DFT results

compound	system	theory	remark	result
ZB indium phosphide	In self-interstitial, net spin 0 μB at charge +3 and 1 μB at charge +2	DD-r2SCAN	such values missed their lab check	photoluminescence linewidth at 0 K for recombination of a conduction-band electron with the defect in charge state +3 0.16 eV; full width at half maximum of the emission band at 0 K for hole capture at charge +2 0.17 eV
sphalerite (zinc sulphide)	Zn-site Ti, net spin 1 μB at charge +1 and 2 μB at charge 0	DD-r2SCAN	such values missed their lab check	photoluminescence linewidth at 0 K for recombination of a conduction-band electron with the defect in charge state +1 0.27 eV; full width at half maximum of the emission band at 0 K for hole capture at charge 0 0.27 eV